Within r²SCAN, Mn2WAl (P4/mmm, #123) is found to have an interband contribution to ε_2 at 0.5 eV of 89, an interband contribution to ε_2 at 0.75 eV of 47, an interband contribution to ε_2 at 1 eV of 47, an interband contribution to ε_2 at 1.25 eV of 44, an interband contribution to ε_2 at 1.5 eV of 35 and an interband contribution to ε_2 at 2 eV of 25.

Sc2RhSi2 (P4/mbm, #127) was studied in r²SCAN, where its interband contribution to ε_2 at 3 eV equals 12 and its interband contribution to ε_2 at 5 eV equals 9.7.

Within r²SCAN, CaMg4Zn2 (R-3m, #166) is found to have an interband contribution to ε_2 at 3 eV of 8.0 and an interband contribution to ε_2 at 5 eV of 2.2.

Zr12Co6In (Im-3) was studied in r²SCAN, where its interband contribution to ε_2 at 0.5 eV equals 67, its interband contribution to ε_2 at 0.75 eV equals 52, its interband contribution to ε_2 at 1 eV equals 47, its interband contribution to ε_2 at 1.25 eV equals 41, its interband contribution to ε_2 at 1.5 eV equals 30 and its interband contribution to ε_2 at 2 eV equals 23.